First-principles data

Task: estimate the r2SCAN+rVV10 result for orthorhombic Au1 F1 in #62.
Answer: elastic constant (C44) 10.2 GPa, elastic constant (C55) 17.7 GPa and elastic constant (C66) 70.0 GPa

Task: estimate the r2SCAN+rVV10 result for rhombohedral Cd1 Se1 Te1 Zn1 in #160.
Answer: mean electron mass 0.12 electron masses